Calculated properties

r2SCAN meta-GGA predicts that an O atom (neighbours Zn at 1.93 Å (which has 4 O), In at 2.05 Å (4 O), In at 2.21 Å (5 O), In at 2.59 Å (5 O); 3.42 Å from the defect) at an O vacancy holding one H (charge +1; as H on metal; the missing O was bonded to 2 In and 1 Ga; nearest metals In at 2.1 Å, In at 2.2 Å, Ga at 2.9 Å, Zn at 3.8 Å and Zn at 4.1 Å) in low-density amorphous InGaZnO₄ (5.53 g/cm³) (remark: not checked against measurements; a learned potential made the glass; without the cell's charged background, about 0.2 eV higher per unit of positive charge; with the core hole its sign may differ) has an initial-state O 1s core-level binding energy shift relative to the O average in the defect-free film of -0.07 eV and an initial-state ΔBE(O 1s) vs. the same atom without the defect of 0.19 eV.

DD-RSH-CAM predicts that Na on Hf's site in monoclinic HfO2 (P21/c) has a (+/0) thermodynamic transition level above the valence band edge of 1.43 eV, a (+/0) thermodynamic transition level below the conduction band edge of 5.35 eV, a (0/-) thermodynamic transition level above the valence band edge of 2.23 eV, a (0/-) thermodynamic transition level below the conduction band edge of 4.56 eV, a (-/3-) thermodynamic transition level above the valence band edge of 2.36 eV and a (-/3-) thermodynamic transition level below the conduction band edge of 4.42 eV.

r2SCAN meta-GGA predicts that Si at an interstitial site in orthorhombic MoN (Pnma) (remark: not checked against measurements; the perfect host can distort, which makes this less sure) has a Si defect formation energy (reference: elemental bulk Si) of 6.41 eV.

CCSD(T)//ωB97X-D3(BJ) gives gas-phase Te(SiH₃)⁺ production via e⁻ + Te(SiH₃)₂ → Te(SiH₃)⁺ + SiH₃ + 2e⁻ (remark: not checked against measurements) a thermochemical threshold E_th(0 K) of 11.15 eV.

rev-vdW-DF2 predicts that the reaction RhCp(CO)2* + O* → Rh(CO)2* + cyclo[CH(O)CHCHCHCH]* on Rh(111) (remark: this method missed its lab check; only an estimate, as no saddle converged) has an activation energy relative to the separately adsorbed reactants of 1.92 eV.

r2SCAN meta-GGA predicts that interstitial H next to interstitial N in 4H-SiC (P63mc) (4H polytype, charge +1, Cs symmetry, atom: the defect's N, with 1 C and 2 Si as neighbours) has an on-site IFC along the stiffest principal axis (rest of the lattice fixed) of 58.9 eV/Å², an on-site force constant along the intermediate principal axis (all other atoms fixed) of 35.2 eV/Å² and an on-site force constant along the softest direction (all other atoms fixed) of 6.52 eV/Å².

r2SCAN on r2SCAN+rVV10 geometries predicts that a freestanding Hf₀.₅Zr₀.₅O₂ membrane with (100) faces and 6 cation layers, derived from the antipolar orthorhombic Pbca polymorph (indexed on a 10.0 × 5.2 × 5.1 Å cell, Hf and Zr in alternate planes, bare) (remark: not checked against measurements) has a surface energy σ (mean of both faces) of 1.99 J m⁻², an energy with respect to the bulk monoclinic (P21/c) phase of 588.6 meV per cation, a bulk energy of the parent phase with respect to monoclinic P21/c bulk of 40.9 meV per cation and an absolute value of the vacuum-level discontinuity across the film of 0.00 eV.

r2SCAN+rVV10 gives atomic H adsorbed on α-quartz SiO2(0001) with 9.7 geminal silanols per nm² (coverage 0.70 per nm²) (remark: this method missed its lab check) an adsorption energy, defined as E(adsorbate/surface) − E(surface) − E(free adsorbate) of -0.09 eV and an adsorption energy referenced to half a gas-phase H₂ molecule of 2.24 eV.

PBEsol + non-self-consistent spin-orbit coupling on rescaled r2SCAN geometries gives a free-standing 0.81 nm thick (111) film of RhSi (P213) (12 atomic layers, unlike faces with the top one Rh-terminated and cut 0.81 Å above the next Si layer, 300 K, current along [1-21]) (remark: not checked against measurements; very sensitive to the Fermi level) a ballistic conductance per unit width of 2.63 G₀/nm, a ballistic conductance per unit cross-sectional area of 0.252 ×10¹⁵ S/m², a ballistic G/A as a fraction of the bulk value of 2.54 and a conductivity ratio σ/σ_bulk assuming equal, constant relaxation times of 1.27.

B2GP-PLYP-D3(BJ)//ωB97X-D3(BJ) gives gaseous NbBr⁻ (sextet, anion of: niobium monobromide) (remark: a ground state's spin is unsure) a quartet-state electronic energy with respect to the sextet state of 0.08 eV.

r2SCAN-D4/SMD//B3LYP-D4 with no outer waters gives the aqueous equilibrium [MoF5(H2O)] + F⁻ ⇌ [MoF6]⁻ + H2O (remark: the same calculation in ωB97M-V/SMD missed its lab check; the method's mean absolute error on like measurements is 8.8 log units) a log K for binding at 25 °C of 25.6.

r2SCAN meta-GGA gives a vacancy of O next to a vacancy of O in cubic Sc2O3 (Ia-3) (in its lowest form at each charge) (remark: the supercell may bias an open shell's anisotropy; not checked against measurements) a minimum dE_f/dε over defect orientations for biaxial tensile strain in the (001) plane, q = -1, E_F at the VBM of -36 meV/%, a largest (most positive) strain derivative of the formation energy among defect orientations, (001) biaxial tension, charge state -1, Fermi level at the valence band maximum of -1 meV/%, a strain derivative of the defect formation energy for uniaxial stress along [110] (tensile strain positive), charge state -1, E_F at the VBM, minimum over defect orientations of -37 meV/% and a formation energy change per unit tensile strain under [110] uniaxial stress, highest value over orientations, q = -1, E_F at the valence band maximum of 16 meV/%.

RPBE//rev-vdW-DF2 predicts that MoOBr(ads) → MoO(ads) + Br(ads) on the Mo(321) surface (remark: this method puts whole depositions too far uphill) has a reaction energy with each species adsorbed separately of -0.47 eV.

HSE06 hybrid DFT predicts that a substitutional Te atom in Si (charge +1, spin 1/2, about Td symmetry, nucleus: Si with 4 Si at 2.35 to 2.36 Å, 3.87 Å from the atom with the most spin, mean of 12 alike) (remark: probably depends on the cell's size; sensitive to the k-mesh; the isotropic part lacks core polarization) has an isotropic HFCC of ²⁹Si of -2.17 MHz and a ²⁹Si anisotropic HFCC A_aniso (A∥ = A_iso + 2A_aniso) of -0.58 MHz.

DD-r2SCAN predicts that a defect pair of a Li dopant on a Ga site and a F dopant on a N site in GaN (in its lowest form at each charge) (remark: not checked against measurements) has a (+/0) thermodynamic transition level above the valence band edge of 0.59 eV, a dε(+1/0)/dP, referenced to the VBM of -12 meV/GPa and a d[E_C − ε(+1/0)]/dP of 49 meV/GPa.

HISS + transition-state theory with r2SCAN prefactors predicts that oxygen vacancy in amorphous indium–gallium–zinc oxide (In:Ga:Zn atomic ratio 4:2:3) (168-atom sample no. 4) (remark: a learned potential made the glass; not checked against measurements) has a log10 of the defect diffusion coefficient in cm²/s at 100 °C, with the Fermi level at the CBM and trapping at charge 0 of -19.6, a log10 of the defect diffusion coefficient in cm²/s at 200 °C, with the Fermi level at the CBM and trapping at charge 0 of -15.7, a log10 of the defect diffusion coefficient in cm²/s at 300 °C, with the Fermi level at the CBM and trapping at charge 0 of -13.3 and a log10 of the defect diffusion coefficient in cm²/s at 400 °C, with the Fermi level at the CBM and trapping at charge 0 of -11.6.

r2SCAN+rVV10 gives the antipolar Pbca phase of Hf₀.₅Zr₀.₅O₂ with 3.12% Ce substitution on the cation sublattice (stress-free, one quasi-random Zr16Hf15CeO64 cell) (remark: not checked against measurements) an energy referenced to the polar Pca21 structure of -15.2 meV per formula unit.

LAK on r2SCAN geometries predicts that an O atom (bonded to 2 In and 1 Zn at 1.95 to 2.16 Å) in amorphous oxide with a metal composition of In:Ga:Zn = 3:2:1 (defect-free, quenched sample 2) (remark: such values missed their lab check; a learned potential made the glass) has a nuclear quadrupole coupling constant C_Q of ¹⁷O of 3.02 MHz.

r2SCAN+rVV10 gives clean alpha-phase Al₂O₃(1-102) substrate after H₂S adsorption (coverage 0.82 per nm², intact) (remark: not checked against measurements; at best metastable, as a reacted form is lower in r2SCAN+rVV10) an adsorption energy, defined as E(adsorbate/surface) − E(surface) − E(free adsorbate) of -0.83 eV.

RPBE//rev-vdW-DF2 predicts that the elementary step SiHI₂* + * → SiHI* + I* on NbSi₂(10-12) with Si termination (remark: not checked against measurements) has a reaction energy with each species adsorbed separately of -0.79 eV.

r2SCAN meta-GGA gives an O vacancy with added 2 H near the interface of amorphous HfO2 on amorphous InGaZn4O7 (1.8 Å into the amorphous InGaZn4O7 from interface 1) (remark: one site in one model; a lower structure may be missing; its depth differs with its charge; not checked against measurements) an E_bind(2 H) referenced to free atoms, positive for binding, q = +2 for both initial and final states of 4.94 eV.

rev-vdW-DF2 gives the elementary step Al(C₂H₅)Cl* + * → Al(C₂H₅)* + Cl* on RuAl(100) with Al termination (remark: this method puts whole depositions too far uphill) a reaction energy with each species adsorbed separately of 0.41 eV.

ωB97M-V/SMD//B3LYP-D4 predicts that the aqueous cleavage of the P-O bond of PO(OH)2-OPO(OH)2 (a cluster model of phosphosilicate glass) by F⁻ (3 further explicit waters, etchant at 1 mol/L, associative path) (remark: this method missed its lab check) has a Gibbs energy change ΔG for forming the prereaction complex from the separated reactants at 25 °C of -46.0 kJ/mol, a Gibbs free energy of the first transition state (P-F bond formation and H transfer) relative to the separated reactants at 25 °C of 31.1 kJ/mol, a G(adduct intermediate) − G(separated reactants) at 25 °C of 3.3 kJ/mol, a Gibbs free energy of TS2 (P–O bond cleavage with 2 H transfers) relative to the separated reactants at 25 °C of 7.1 kJ/mol and a G(product complex) − G(separated reactants) at 25 °C of -79.9 kJ/mol.

r2SCAN-D4//ωB97X-D3(BJ) predicts that the gas-phase dissociative electron attachment e⁻ + MeCpH → MeCp + H⁻ (parent molecule: 1-methylcyclopentadiene) (remark: not checked against measurements) has a thermochemical threshold E_th(0 K) of 2.51 eV.